Calculated properties

Task: estimate the PBEsol result for Fe2P2N3Br3 in P1.
Answer: largest local spin magnetic moment μ_spin 2.902 μB

Task: estimate the r2SCAN0 result for Rb2CuCrI6 in P-3m1.
Answer: largest local spin magnetic moment μ_spin 3.330 μB

Q: What does HSE06 give for CmO2 in Fm-3m (-1.5% (111) biaxial strain)?
A: The largest local spin magnetic moment μ_spin is 6.049 μB.

Task: estimate the GAM result for SrMnSn in P4/nmm.
Answer: largest local spin magnetic moment μ_spin 4.155 μB

Task: estimate the HISS result for OsS2Cl12 in C2/m (on the lattice of OsS2Br12) (remark: doubtful: the result may have an error that comes from the set-up or the analysis).
Answer: largest local spin magnetic moment μ_spin 1.491 μB

Q: What does rev-vdW-DF2 give for MgVI4 in C2/m (120-degree spiral spin configuration)?
A: The largest local spin magnetic moment μ_spin is 2.549 μB and the ΔE vs. the state converged from a ferromagnetic initial guess is 3.559 meV per V atom.

Task: estimate the vdW-DF-cx result for Cs2CaMn2Te4 in C2/m.
Answer: largest local spin magnetic moment μ_spin 4.410 μB

Task: estimate the SCAN result for TlFeCl6 in R-3.
Answer: largest local spin magnetic moment μ_spin 3.947 μB

Q: What does HSE06 give for Ba3FeSn2O9 in P-3m1 (pressure: 5 GPa)?
A: The largest local spin magnetic moment μ_spin is 3.780 μB.

Q: What does r2SCAN give for InCrBF6 in P1 (ferromagnetic alignment)?
A: The largest local spin magnetic moment μ_spin is 3.436 μB.

Task: estimate the r2SCANh result for GdCdAsO in P4/nmm (ε_biax = -2.4% in the (001) plane, all other strains zero).
Answer: largest local spin magnetic moment μ_spin 6.781 μB

Task: estimate the PBEsol+SOC result for TiVPtS6 in Cm.
Answer: largest local spin magnetic moment μ_spin 0.965 μB and maximum absolute site-resolved orbital moment m_orb 0.026 μB